First-principles data

MACE-MPA-0 (machine-learned potential) predicts that Cs2KCoH6 [Fm-3m] has a bulk modulus of 23 GPa.
rigid-ion Morse (force field) gives ZnSiO₃ [R3c] a bulk modulus of 190 GPa. Experimentally, ZnSiO3 (high-pressure P21/c clinopyroxene) has a bulk modulus of 68 GPa (high-pressure phase, K0 referred to zero pressure).
DFT-PBEsol predicts that SrCa2PbTeSe3 [Pm] has a bulk modulus of 47 GPa.
DFT (LDA) gives K₃H₂Br [P3̄m1] a bulk modulus of 17 GPa.
PET-MAD-S 1.6 (machine-learned potential) gives ZrGeO₄ [I4₁/amd] a bulk modulus of 207 GPa. In the lab, ZrGeO4 (I41/a) shows a bulk modulus of 238 GPa.
HISS gives VMnAl [I4mm] a bulk modulus of 198 GPa.
DFT-PBEsol gives Sc₃GeTe₂ [Immm] a bulk modulus of 73 GPa.
PET-OMAD-S (machine-learned potential) gives Mg₄Au₄AlGa₃ [P4̄3m] a bulk modulus of 73 GPa.
DFT-PBEsol predicts that W₂CoPt [Pmm2] has a bulk modulus of 315 GPa.
DFT-PBEsol gives LuAu4 [I4/mmm] a bulk modulus of 135 GPa.
DFT-HSE06 predicts that Li2AgAs [P63/mmc] has a bulk modulus of 49 GPa.
Stillinger-Weber (force field) predicts that CdZnHg₂SeTe₃ [Cm] has a bulk modulus of 47 GPa.